Relaxed structures from a DFT study of Al on Ge's site next to a vacancy of O in GeO2 (P42/mnm)

They can include metastable forms, forms that only their symmetry keeps from distorting, and reference structures, such as a clean host or a free molecule. Many lattices were held, and may come from another functional. Learned potentials proposed many of the starting structures, and made any amorphous part.

A supercell with the defect (1 Al, 47 Ge and 95 O atoms, net moment 1 μB), relaxed in HSE06:
143
Lattice="0 8.8233 8.6103 8.8233 0 -8.6103 0 8.8233 -8.6103" pbc="T T T"
O 7.474 7.476 -14.353
O 5.26 7.975 -12.914
O 7.965 9.68 -12.914
Ge 6.62 11.023 -12.909
O 7.471 7.474 -11.488
Ge 4.401 8.834 -11.478
O 5.761 10.175 -11.476
O 7.469 11.886 -11.476
O 7.957 5.278 -10.068
Ge 6.608 6.627 -10.058
O 5.267 7.968 -10.052
O 3.557 9.678 -10.028
O 7.973 9.677 -10.048
Ge 6.616 11.029 -10.042
O 5.258 12.375 -10.04
O 7.97 14.088 -10.039
Ge 8.777 4.458 -8.656
O 7.493 3.054 -8.598
O 5.771 5.756 -8.618
O 3.071 7.46 -8.611
O 7.479 7.464 -8.618
Ge 4.432 8.803 -8.614
O 5.774 10.164 -8.611
O 7.472 11.882 -8.609
O 7.949 0.848 -7.175
Ge 6.611 2.197 -7.176
O 5.273 3.558 -7.176
O 3.562 5.262 -7.176
O 7.968 5.267 -7.176
Ge 2.206 6.617 -7.176
Ge 6.603 6.632 -7.176
O 5.291 7.944 -7.176
O 0.864 7.977 -7.176
O 3.619 9.616 -7.176
O 7.972 9.673 -7.176
Al 2.365 10.87 -7.176
Ge 6.617 11.029 -7.176
O 5.258 12.371 -7.176
O 7.971 14.088 -7.176
Ge 6.616 15.442 -7.176
O 7.493 3.054 -5.753
O 1.325 10.22 -5.776
O 3.015 11.911 -5.776
O 5.761 1.359 -5.737
O 3.062 3.057 -5.737
Ge 4.411 4.409 -5.738
Ge 8.778 4.457 -5.696
O 1.353 5.763 -5.742
O 5.771 5.756 -5.733
O 3.071 7.46 -5.74
O 7.479 7.464 -5.734
Ge 4.432 8.803 -5.737
Ge 0.018 8.852 -5.744
O 5.774 10.164 -5.74
O 7.472 11.881 -5.742
Ge 4.383 13.216 -5.744
O 5.758 14.584 -5.743
O 3.554 0.857 -4.303
Ge 2.206 2.206 -4.293
O 5.273 3.556 -4.304
O 3.558 5.262 -4.303
O 7.957 5.278 -4.283
Ge 2.206 6.619 -4.309
Ge 6.608 6.627 -4.294
O 0.86 7.977 -4.311
O 5.268 7.967 -4.299
O 3.557 9.678 -4.323
O 7.973 9.677 -4.303
Ge 2.194 11.041 -4.346
Ge 6.616 11.029 -4.309
O 0.841 12.394 -4.296
O 5.258 12.374 -4.311
O 3.555 14.093 -4.303
O 7.97 14.088 -4.312
Ge 2.213 15.439 -4.298
Ge 6.613 15.445 -4.317
O 3.055 3.06 -2.857
Ge 0.001 4.411 -2.892
Ge 4.41 4.407 -2.866
O 1.349 5.766 -2.875
O 5.762 5.764 -2.863
O 3.06 7.474 -2.875
O 7.471 7.473 -2.863
Ge 0.005 8.825 -2.874
Ge 4.401 8.833 -2.873
O 1.352 10.179 -2.883
O 5.761 10.175 -2.875
O 3.056 11.883 -2.883
O 7.469 11.885 -2.875
Ge 4.41 13.23 -2.874
O 1.35 14.589 -2.866
O 5.761 14.588 -2.878
O 3.06 16.297 -2.866
Ge 0.001 13.234 -2.849
Ge 2.194 2.217 -1.394
O 0.841 3.571 -1.444
O 3.555 5.27 -1.438
Ge 2.212 6.615 -1.442
Ge 6.614 6.621 -1.423
O 0.856 7.962 -1.436
O 5.26 7.975 -1.437
O 3.555 9.681 -1.438
O 7.965 9.68 -1.438
Ge 2.206 11.029 -1.448
Ge 6.62 11.023 -1.442
O 0.856 12.379 -1.428
O 5.273 12.379 -1.436
O 3.558 14.085 -1.438
Ge 2.206 15.442 -1.431
O 0.86 16.8 -1.43
Ge 0.019 0.028 0.003
O 1.324 1.397 0.035
O 3.015 3.088 0.036
Ge 4.383 4.393 0.003
O 1.357 5.742 0.013
O 5.759 5.761 0.002
O 3.052 7.474 -0.004
O 7.474 7.476 0.002
Ge 0.003 8.824 -0.002
Ge 4.411 8.824 -0.002
O 1.355 10.173 -0.004
O 5.761 10.183 -0.004
O 3.062 11.88 -0.004
Ge -0.001 13.236 0.005
Ge 4.411 13.232 -0.002
O 1.353 14.586 0.002
O 3.564 5.285 1.435
Ge 2.215 6.624 1.435
O 0.854 7.962 1.435
O 5.261 7.974 1.435
O 3.557 9.678 1.435
Ge 2.207 11.028 1.435
O 0.856 12.379 1.435
O 1.358 5.742 2.857
O 3.053 7.474 2.874
Ge 0.003 8.824 2.872
Ge 4.411 8.824 2.871
O 1.355 10.173 2.873
Ge -0.001 13.236 2.864
O 0.856 7.962 4.306
O 0.856 12.38 4.298
Ge 0.005 8.825 5.744
O 1.352 10.18 5.753
